DFT results

According to HSE06 + Boltzmann transport with a constant relaxation time, Pd4S (space group P-421c) (r2SCAN structure) (remark: the same calculation in r2SCAN missed its lab check on Hall coefficients for a constant mean free path; the mean Hall coefficient's sign depends on the scattering that is assumed) has a low-field Hall coefficient R_0 for H ∥ a at T = 295 K of 1.57 ×10⁻¹⁰ m³/C, a low-field ordinary Hall coefficient R_H at 295 K for B ∥ c of -3.52 ×10⁻¹⁰ m³/C and a direction-averaged ordinary low-field Hall coefficient R_H at 295 K (negative for electrons) of -0.126 ×10⁻¹⁰ m³/C.
At the PBEsol + Boltzmann transport with a constant mean free path level, InPtSc (space group P6̄2m) (r2SCAN-relaxed structure) (remark: the same calculation in r2SCAN missed its lab check; so anisotropic that a polycrystal's value can lie far from the mean) shows a low-field Hall coefficient R_0 for H ∥ a at T = 295 K of 2.17 ×10⁻¹⁰ m³/C, a low-field ordinary Hall coefficient R_H at 295 K for B ∥ c of 9.40 ×10⁻¹⁰ m³/C and a direction-averaged ordinary low-field Hall coefficient R_H at 295 K (negative for electrons) of 4.58 ×10⁻¹⁰ m³/C.
According to LAK + Boltzmann transport with a constant relaxation time, Ag₅RbSe₃ (space group P4/nbm) (r2SCAN-relaxed structure) (remark: the same calculation in r2SCAN missed its lab check on Hall coefficients for a constant mean free path; its Fermi surface is small, so slight doping could change this greatly; a component's sign depends on the scattering that is assumed; so anisotropic that a polycrystal's value can lie far from the mean) has a low-field Hall coefficient R_0 for H ∥ a at T = 295 K of -4120 ×10⁻¹⁰ m³/C, a low-field ordinary Hall coefficient R_H at 295 K for B ∥ c of -3440 ×10⁻¹⁰ m³/C and a direction-averaged ordinary low-field Hall coefficient R_H at 295 K (negative for electrons) of -3890 ×10⁻¹⁰ m³/C.
At the HSE06 + Boltzmann transport with a constant relaxation time level, Ga₂LaPd₂ (space group P4/nmm) (r2SCAN-relaxed structure) (remark: the same calculation in r2SCAN missed its lab check on Hall coefficients for a constant mean free path; a lower, magnetic state may exist; the mean Hall coefficient's sign depends on the scattering that is assumed; so anisotropic that a polycrystal's value can lie far from the mean) shows a low-field Hall coefficient R_0 for H ∥ a at T = 295 K of 0.551 ×10⁻¹⁰ m³/C, a low-field ordinary Hall coefficient R_H at 295 K for B ∥ c of 1.41 ×10⁻¹⁰ m³/C and a direction-averaged ordinary low-field Hall coefficient R_H at 295 K (negative for electrons) of 0.836 ×10⁻¹⁰ m³/C.
At the r²SCAN + SOC + Boltzmann transport with a constant mean free path level, CaMo6S8 (space group R-3) (r2SCAN structure) (remark: the same calculation in r2SCAN missed its lab check) shows a low-field Hall coefficient R_0 for H ∥ a at T = 295 K of 7.08 ×10⁻¹⁰ m³/C, a low-field ordinary Hall coefficient R_H at 295 K for B ∥ c of 4.92 ×10⁻¹⁰ m³/C and a direction-averaged ordinary low-field Hall coefficient R_H at 295 K (negative for electrons) of 6.36 ×10⁻¹⁰ m³/C.
According to PBEsol + Boltzmann transport with a constant mean free path, AgTe₃ (space group Im3̄m) (r2SCAN-relaxed structure) (remark: the same calculation in r2SCAN missed its lab check; without dispersion, so weakly bound layers or chains may lie too far apart; the lattice has imaginary phonons at 295 K in one or more functionals) has a weak-field ordinary Hall coefficient at 295 K of -0.732 ×10⁻¹⁰ m³/C.
According to LAK + Boltzmann transport with a constant relaxation time, Ag₂Lu (space group I4/mmm) (r2SCAN-relaxed structure) (remark: the same calculation in r2SCAN missed its lab check on Hall coefficients for a constant mean free path) has a low-field Hall coefficient R_0 for H ∥ a at T = 295 K of -3.50 ×10⁻¹⁰ m³/C, a low-field ordinary Hall coefficient R_H at 295 K for B ∥ c of 0.701 ×10⁻¹⁰ m³/C and a direction-averaged ordinary low-field Hall coefficient R_H at 295 K (negative for electrons) of -2.10 ×10⁻¹⁰ m³/C.
According to LAK + Boltzmann transport with a constant relaxation time, Ir3Si (space group I4/mcm) (r2SCAN structure) (remark: the same calculation in r2SCAN missed its lab check on Hall coefficients for a constant mean free path; the mean Hall coefficient's sign depends on the scattering that is assumed) has a low-field Hall coefficient R_0 for H ∥ a at T = 295 K of 0.149 ×10⁻¹⁰ m³/C, a low-field ordinary Hall coefficient R_H at 295 K for B ∥ c of 0.224 ×10⁻¹⁰ m³/C and a direction-averaged ordinary low-field Hall coefficient R_H at 295 K (negative for electrons) of 0.174 ×10⁻¹⁰ m³/C.
According to LAK + Boltzmann transport with a constant relaxation time, TiAl3-type Pd₃Ta (r2SCAN-relaxed structure) (remark: the same calculation in r2SCAN missed its lab check on Hall coefficients for a constant mean free path) has a low-field Hall coefficient R_0 for H ∥ a at T = 295 K of 2.69 ×10⁻¹⁰ m³/C, a low-field ordinary Hall coefficient R_H at 295 K for B ∥ c of 3.82 ×10⁻¹⁰ m³/C and a direction-averaged ordinary low-field Hall coefficient R_H at 295 K (negative for electrons) of 3.07 ×10⁻¹⁰ m³/C.
At the HSE06 + Boltzmann transport with a constant mean free path level, Al₂Si₂Y (space group P3̄m1) (r2SCAN-relaxed structure) (remark: the same calculation in r2SCAN missed its lab check; so anisotropic that a polycrystal's value can lie far from the mean) shows a low-field Hall coefficient R_0 for H ∥ a at T = 295 K of -8.19 ×10⁻¹⁰ m³/C, a low-field ordinary Hall coefficient R_H at 295 K for B ∥ c of -2.74 ×10⁻¹⁰ m³/C and a direction-averaged ordinary low-field Hall coefficient R_H at 295 K (negative for electrons) of -6.37 ×10⁻¹⁰ m³/C.
At the LAK + Boltzmann transport with a constant relaxation time level, AgF₃Rb (space group I4/mcm) (r2SCAN-relaxed structure) (remark: the same calculation in r2SCAN missed its lab check on Hall coefficients for a constant mean free path; the mean Hall coefficient's sign depends on the scattering that is assumed) shows a low-field Hall coefficient R_0 for H ∥ a at T = 295 K of 1.64 ×10⁻¹⁰ m³/C, a low-field ordinary Hall coefficient R_H at 295 K for B ∥ c of 8.16 ×10⁻¹⁰ m³/C and a direction-averaged ordinary low-field Hall coefficient R_H at 295 K (negative for electrons) of 3.81 ×10⁻¹⁰ m³/C.
At the r²SCAN + SOC + Boltzmann transport with a constant mean free path level, GaPd (space group P2₁3) (r2SCAN-relaxed structure) (remark: the same calculation in r2SCAN missed its lab check) shows a weak-field ordinary Hall coefficient at 295 K of 6.14 ×10⁻¹⁰ m³/C.